{"formula": "Fe2Ru5Si", "sg": "Pbam, orthorhombic", "xc": "r2SCAN meta-GGA", "remark": "not the ground state", "mean density of states in a window of roughly ±0.4 eV centred on EF [states/eV per atom]": 0.831, "spin polarisation in the vicinity of the Fermi level [%]": 38.01, "Voigt–Reuss–Hill shear modulus [GPa]": 125.6, "E_Hill [GPa]": 325.5, "largest atomic spin magnetic moment [μ_B]": 2.937, "VRH Poisson's ratio": 0.295}
{"formula": "CrPd2", "sg": "P2_1/m, monoclinic", "case": "(001)-plane biaxial strain: +2.4%", "xc": "rMS-RPBEl", "mean density of states in a window of roughly ±0.4 eV centred on EF [states/eV per atom]": 0.987, "largest atomic spin magnetic moment [μ_B]": 3.234}
{"formula": "Ti3RhCo4Ir4", "sg": "P2/m", "xc": "r2SCAN+rVV10", "mean density of states in a window of roughly ±0.4 eV centred on EF [states/eV per atom]": 0.706, "spin polarisation in the vicinity of the Fermi level [%]": -34.21, "largest atomic spin magnetic moment [μ_B]": 1.839}
{"formula": "PuIn3", "sg": "Pm-3m, cubic", "xc": "r2SCAN meta-GGA", "mean density of states in a window of roughly ±0.4 eV centred on EF [states/eV per atom]": 1.602}
{"formula": "C18H10F2N2O4", "sg": "P-1", "xc": "DFT-LDA", "mean density of states in a window of roughly ±0.4 eV centred on EF [states/eV per atom]": 0.080}
{"formula": "Fe2Rh5Cu", "sg": "I4/mmm", "xc": "mBEEF", "mean density of states in a window of roughly ±0.4 eV centred on EF [states/eV per atom]": 1.048, "spin polarisation in the vicinity of the Fermi level [%]": -1.53, "largest atomic spin magnetic moment [μ_B]": 3.241}
{"formula": "Nb4Ga2BC", "sg": "P312, trigonal", "xc": "DFT (PBEsol)", "mean density of states in a window of roughly ±0.4 eV centred on EF [states/eV per atom]": 0.360, "ΔE vs. P-31m order [meV per atom]": -0.144}
{"formula": "Cu9InSn2", "sg": "P4/mmm, tetragonal", "xc": "r2SCAN meta-GGA", "mean density of states in a window of roughly ±0.4 eV centred on EF [states/eV per atom]": 0.278}
{"formula": "CaCu4As2", "sg": "P4_2/mnm, tetragonal", "xc": "r2SCAN meta-GGA", "mean density of states in a window of roughly ±0.4 eV centred on EF [states/eV per atom]": 0.204}
{"formula": "VMo2O8", "sg": "C2/m, monoclinic", "case": "cell parameters taken from TaMo2O8", "xc": "DFT (PBEsol)", "mean density of states in a window of roughly ±0.4 eV centred on EF [states/eV per atom]": 0.287, "spin polarisation in the vicinity of the Fermi level [%]": 60.64, "largest atomic spin magnetic moment [μ_B]": 0.782}
{"formula": "CoNi2Ag3Pt6", "sg": "Pm, monoclinic", "xc": "r2SCAN meta-GGA", "mean density of states in a window of roughly ±0.4 eV centred on EF [states/eV per atom]": 0.761, "spin polarisation in the vicinity of the Fermi level [%]": -41.19, "largest atomic spin magnetic moment [μ_B]": 2.298}
{"formula": "Co2Ni3Pt5Cu6", "sg": "P1", "case": "P1 order with 59% unlike pairs", "xc": "r2SCAN meta-GGA", "mean density of states in a window of roughly ±0.4 eV centred on EF [states/eV per atom]": 0.679, "spin polarisation in the vicinity of the Fermi level [%]": -46.29, "largest atomic spin magnetic moment [μ_B]": 2.104}
{"formula": "Ti2ZrMoSe8", "sg": "C2/m", "xc": "HSE06 hybrid DFT", "mean density of states in a window of roughly ±0.4 eV centred on EF [states/eV per atom]": 0.188, "spin polarisation in the vicinity of the Fermi level [%]": 65.60, "largest atomic spin magnetic moment [μ_B]": 1.773}
{"formula": "Zr4Si4Te2SeS", "sg": "Imm2", "xc": "DFT (PBEsol)", "mean density of states in a window of roughly ±0.4 eV centred on EF [states/eV per atom]": 0.182, "ΔE vs. I4mm order [meV per atom]": 18.87}
{"formula": "InGa6N4As3", "sg": "R3m, rhombohedral", "xc": "rev-vdW-DF2", "mean density of states in a window of roughly ±0.4 eV centred on EF [states/eV per atom]": 0.111}
{"formula": "WPd9Au2", "sg": "I4/mmm, tetragonal", "xc": "DFT-LDA", "remark": "doubtful", "mean density of states in a window of roughly ±0.4 eV centred on EF [states/eV per atom]": 0.919}